HISS run on AlZn5Ag4 in P4/mmm, tetragonal finished: calculated band gap = 0.00 eV
AM05 run on Al4GaInY2 in P4/mmm, tetragonal finished: calculated band gap = 0.00 eV
HSE06+D3 run on AlGaS3 in Cmc21, orthorhombic, 2D form, 1L finished: calculated band gap = 3.98 eV
HSE06+D3(BJ) run on ZrVSe4 in P2/m finished: calculated band gap = 0.00 eV
HSE run on ordered Ba0.5Ca1.5Ge in Pmc21, orthorhombic, (110) surface plane, film 8.6 angstroms in thickness finished: calculated band gap = 0.47 eV
HSE run on Cs2Br2Cl3F in P3m1, trigonal finished: calculated band gap = 4.03 eV
HSE run on ZnAg4 in C2/m, monoclinic, (110) surface plane, film 10.2 angstroms in thickness finished: calculated band gap = 0.00 eV
HSE run on CuSr2 in I4/mcm, tetragonal, (101) surface plane, film 7.7 angstroms in thickness finished: calculated band gap = 0.00 eV
SCAN+rVV10 run on Zn2Cd3SeTe4 in R3m, rhombohedral finished: calculated band gap = 0.73 eV
GGA-PBEsol run on Zr4N5 in I4/m, (100) surface, 10.8 Å film finished: calculated band gap = 0.00 eV
HSE03 run on Cs2S in Pnma, (010) surface, 13.2 Å film finished: calculated band gap = 1.95 eV
HSE run on AgSnCl3 in R-3 finished: calculated band gap = 3.77 eV